Simulation summary

Si(100)-(2×1) with every dimer capped by one NH$_{2}$ and one H, the NH$_{2}$ groups aligned on one side of the row, surface Si atom (bonded to 3 Si, and to C of the adsorbate; 1.7 Å below the adsorbate-free surface's top heavy atom) beside reacted CO (turned into CH2NO (with NH2 from the slab, on Si)), θ = 0.85 nm⁻² / HSE06 ΔSCF on r2SCAN+rVV10 geometries (remark: other products may be lower) / Si 2p3/2 XPS peak position on a binding-energy scale zeroed at the adsorbate-free surface's vacuum level and calibrated with one measured line: 103.70 eV / ΔE$_{B}$(Si 2p3/2) relative to the substrate line: 0.34 eV